[r2SCAN] Au2Ge4La3Rh2 in Immm: field gradient Vzz (Au) = 36.1 ×10²¹ V/m², field gradient's asymmetry (Au) = 0.15, quadrupole coupling size (Au) = 478 MHz, highest NQR line (Au) = 240 MHz
[r2SCAN] BiF7Fr3 in Cm: volume = 24.4 Å³/atom